{"compound": "Ga1 Pb1 Pt6", "space_group": "P4/mmm, No. 123", "method": "DFT-LDA", "theoretical E_gap [eV]": 0.00}
{"compound": "Ca3P2As4Cl4", "space_group": "P3m1", "system": "on the lattice of Pb3P2As4Cl4", "method": "rev-vdW-DF2", "remark": "doubtful", "density of states within about 0.4 eV of the Fermi energy [states/eV per atom]": 0.392}
{"compound": "Cs1 Lu1 O8 S2", "space_group": "C2/m, No. 12", "system": "+1.5% biaxial strain in the (100) plane, other dimensions held", "method": "PBE+D3(BJ)", "energy relative to the unstrained structure [meV per atom]": 1.735, "average of the two in-plane principal stresses (tension taken as positive) [GPa]": 0.903}
{"compound": "rock-salt CsF", "space_group": "Fm-3m", "system": "+3% biaxial strain in the (001) plane", "method": "PBEsol+D3", "lowest ω_opt(Γ) (< 0 if imaginary) [1/cm]": 103.6}
{"compound": "wurtzite aluminum antimonide", "space_group": "P6_3mc, No. 186", "system": "-3% biaxial strain in the (0001) plane", "measured": "unstrained AlSb (F-43m): hole mass = 0.4 m_e", "method": "GGA-PBEsol", "orientationally averaged effective hole mass (harmonic average) [m0]": 0.222, "energy relative to the unstrained structure [meV per atom]": 20.71, "average of the two in-plane principal stresses (tension taken as positive) [GPa]": -3.882}
{"compound": "O9 Pb3 Ti2 Zr1", "space_group": "P-3m1, No. 164", "method": "vdW-DF-cx", "theoretical Eg^dir [eV]": 2.207}
{"compound": "AsSb3Se3Te3", "space_group": "R3m", "method": "PBE+D3(BJ)", "mean atomic volume [Å³/atom]": 27.6}
{"compound": "C15 ZrMo2", "space_group": "Fd-3m", "method": "PW91", "density of states within about 0.2 eV of the Fermi energy [states/eV per atom]": 0.563}
{"compound": "ordered Ge0.25Sn0.75O", "space_group": "Cm, No. 8", "system": "at 2 GPa", "method": "rev-vdW-DF2", "length of lattice vector a [angstrom]": 4.886, "b [angstrom]": 4.657, "cell parameter along the c axis [angstrom]": 11.41, "volumetric mass density [g cm⁻³]": 6.310, "average nearest-neighbor distance [angstrom]": 2.076, "average of the 4 shortest interatomic distances from the Ge site [angstrom]": 2.191}
{"compound": "Ge1 Hf2 O8 Zr1", "space_group": "P2/m, No. 10", "method": "GGA-PBEsol", "average of the 6 shortest interatomic distances from the Zr site [angstrom]": 2.087}
{"compound": "sinoite (disilicon dinitride oxide)", "system": "+3% biaxial strain in the (100) plane, other dimensions held", "method": "r²SCAN", "electron effective mass [m0]": 0.42}
{"compound": "Cu8 Ni1 Sb3", "space_group": "I-4m2, No. 119", "method": "GGA-PBEsol", "length of lattice vector a [angstrom]": 3.824, "cell parameter along the c axis [angstrom]": 22.95, "volumetric mass density [g cm⁻³]": 9.228, "average nearest-neighbor distance [angstrom]": 2.677, "shortest center-to-vertex distance in the Sb coordination polyhedron [angstrom]": 2.646, "largest Sb–ligand distance in the first coordination shell [angstrom]": 2.737}